DFT results

Q: What does BLYP give for tetragonal Ba₂SrGaO (space group P4/mmm)?
A: The average volume per atom is 32 Å3/atom.

Q: What does HISS give for orthorhombic YInPt₂O₇ (space group Imma)?
A: The average volume per atom is 11 Å3/atom.

Q: What does DFT-PBEsol give for trigonal Co₂Cu₇Sn₃ (space group P3m1)?
A: The computed band gap is 0.0 eV.

Q: What does DFT-r2SCAN give for cubic Zr₂MnS₄ (space group Fd3̄m) (spins alternating (001) planes) (remark: doubtful: it includes the strain energy of another functional's geometry)?
A: The energy difference ΔE with respect to the ferromagnetically initialised state is 21.26 meV per Mn atom.

Task: estimate the DFT-HSE06 result for tetragonal HfV₂WO₁₀ (space group P4) (at 5 GPa).
Answer: E_onset (α = 10 μm⁻¹) 4.607 eV, reflectivity at 589 nm 14.63 %, real refractive index (589 nm) 2.239, optical extinction coefficient at a wavelength of 589 nm 0.000, real refractive index (193 nm) 2.067 and optical extinction coefficient at a wavelength of 193 nm 1.352

Q: What does BLYP give for monoclinic NbRh (space group P2/m)?
A: The D(E) averaged from about 0.2 eV below to about 0.2 eV above EF is 0.999 states/eV per atom.

Q: What does rMS-RPBEl give for tetragonal TiCu₂Al (space group P4/mmm)?
A: The E_form is -0.3 eV/atom.

Q: What does vdW-DF2 give for Li3RhO4 (space group I4/mmm)?
A: The D(E) averaged from about 0.2 eV below to about 0.2 eV above EF is 0.540 states/eV per atom, the spin polarisation near the Fermi level is 80.44 % and the maximum spin magnetic moment on a single atom is 0.987 Bohr magnetons.